Calculated properties

When CoCu3Sn6 (P21/c) is calculated with DFT (PBEsol), the volume is 19 Å³ per atom.
We ran DFT (r2SCAN) on Pb substituting for In (next to 1 As and 3 P) in In2Ga4PAs5 (P3m1) (12.5% Pb) and found that its lattice constant a is 4.087 Å, its lattice constant c is 20.29 Å, its mean distance from the doped site to its 4 nearest neighbours is 2.685 Å and its change in volume per atom is 1.128 %.
When neutral Ar in an interstitial position in AGSe (#115) (32-atom host supercell, chemical potentials taken from the elemental phases) is calculated with PET-OMat-S (machine-learned potential), the formation energy is 2.7 eV.
When the (112̄0) face of MoZr₂HfC₄ (#160) (4.8 Å thick layer) is calculated with r2SCAN+SOC (remark: doubtful: it includes the strain energy of another functional's geometry), the surface energy is 3.3 J/m².
We ran EAM (force field) on Pt2Ag3 (R-3m) and found that its lowest optical phonon at the zone centre (negative if imaginary) is 37.68 cm⁻¹.
When In₃ZnCo₈Mn₄ (#221) is calculated with DFT (LDA), the theoretical band gap is 0.0 eV.
We ran hybrid DFT (HSE06) on a neutral Sn-on-Ag antisite in LaAg4Sn (F-43m) (24-atom cell) and found that its density of states within about 0.4 eV of the Fermi level is 0.383 states/eV per atom.
We ran DFT (PBEsol) on the (010) surface of NbFeP (Pnma) (5.3 Å film) and found that its mean distance to the nearest neighbour is 2.311 Å, its distance between the film's outermost nuclei is 3.740 Å and its shortest distance between two atoms is 2.166 Å.
We ran DFT (PBEsol) on V₂CaO₅ (#11) (remark: doubtful: it relaxed to a cell whose proportions differ from the given one's by over 8%) and found that its largest spin moment on one atom is 0.691 μB.
When a neutral La-site vacancy (12-fold site) in Sn₃Ag₂La₂ (#11) (28-atom host supercell, chemical potentials taken from the elemental phases) is calculated with hybrid DFT (HSE06) (remark: doubtful: it includes the strain energy of another functional's geometry), the formation energy is 3.7 eV.
When Cr₂W (#227) is calculated with DFT (PBEsol), the lattice constant a is 6.733 Å.
When a substitutional O impurity at the Se site in orthorhombic germanium selenide (1 of 16 replaced) is calculated with r2SCAN+rVV10, the lattice constant a is 10.97 Å, the lattice constant b is 3.747 Å, the lattice constant c is 4.565 Å, the mean distance from the doped site to its 3 nearest neighbours is 1.995 Å and the change in volume per atom is -1.411 %.
When a substitutional vanadium impurity at the Ti site in GaPt₂Ti₂Sb (#122) (1 of 8 replaced) is calculated with DFT (PBEsol), the net spin moment of the cell is 1 μB and the largest spin moment on one atom is 1.128 μB.
We ran hybrid DFT (HSE06) on Ga substituting for Si (site 3 of 6) in PtSi3P2 (P1) (1 in 24) and found that its theoretical widest gap near the Fermi level is 0.835 eV and its theoretical gap between filled and empty levels is 0.000 eV.
When the (100) face of AlZn₃Ca (#107) (8.3 Å thick layer) is calculated with r2SCAN+D3(BJ), the theoretical band gap is 0.0 eV.
When monazite-type calcium selenate (#14) is calculated with B3LYP, the theoretical widest gap near the Fermi level is 5.883 eV and the theoretical gap between filled and empty levels is 5.883 eV.
We ran SOGGA on the (001) face of pseudobrookite-type TiSc₂O₅ (10.0 Å thick layer) and found that its ionization potential is 7.3 eV.
We ran hybrid DFT (HSE06) on a substitutional S impurity at the O site (next to 2 Sb) in AlBa₃Sb₂O₉ (#164) (1 of 18 replaced) and found that its density of states within about 0.4 eV of the Fermi level is 0.056 states/eV per atom.
We ran optB86b-vdW on Li substituting for Al (site 1 of 3) in MnAl6 (Cmcm) (1 in 24) and found that its density of states within about 0.4 eV of the Fermi level is 0.420 states/eV per atom.
When La2Ir4InGa3 (P-4m2) is calculated with hybrid DFT (HSE06), the elastic constant C33 is 204.0 GPa, the elastic constant C44 is 30.47 GPa and the Poisson's ratio (Hill average) is 0.377.
We ran DFT (r2SCAN) on a (110) film of SrLa4Ag5 (about 8 Å thick, with Cd for the outermost Ag) and found that its work function is 3.3 eV.
We ran DFT (r2SCAN) on the (001) surface of YWN3 (C2/c) (5.8 Å film) and found that its surface energy is 1.5 J/m².
We ran DFT (r2SCAN) on neutral Ar in an interstitial position in Ir₄FeLa₂Ge₃ (#115) (periodic cell with 30 atoms) (remark: not the ground state) and found that its largest shift of a host atom is 1.945 Å.
We ran optB88-vdW on Ni4CoAu2In3 (Pm) (remark: doubtful: it includes the strain energy of another functional's geometry) and found that its formation energy is 0.0 eV per atom.